Computed values

K₄ZnAsP (R3m, #160)
functional: HSE03
remark: doubtful: it includes the strain energy of another functional's geometry
energy of mixing from K4ZnP2 and K4ZnAs2 in the R-3m structure: 0.916 meV/atom